AlB2-type niobium diboride in P6/mmm, Mg-for-Nb substitution, sublattice concentration 1/8 by GGA-PBEsol -> lattice constant a 3.085 Å, lattice constant c 3.304 Å, mean distance from the doped site to its 12 nearest neighbours 2.420 Å, change in volume per atom -0.165 %
monoclinic YSc2Ga3N6 in C2/m, Ge-for-Ga substitution (site 1 of 2), sublattice concentration 1/9 by r²SCAN -> lattice constant a 5.451 Å, lattice constant b 9.514 Å, lattice constant c 5.336 Å, mean distance from the doped site to its 6 nearest neighbours 2.113 Å, change in volume per atom -0.408 %
hexagonal magnesium cyanamide (MgCN2) in P63/mmc, B-for-C substitution, with 12.5% boron by r²SCAN -> lattice constant a 3.254 Å, lattice constant c 9.502 Å, mean distance from the doped site to its 2 nearest neighbours 1.324 Å, change in volume per atom 0.301 %
orthorhombic TlHgAsS3 in Cmce, Cd-for-Tl substitution, with 12.5% cadmium by r²SCAN -> lattice constant a 8.449 Å, lattice constant b 8.965 Å, lattice constant c 16.48 Å, mean distance from the doped site to its 9 nearest neighbours 3.164 Å, change in volume per atom -0.685 %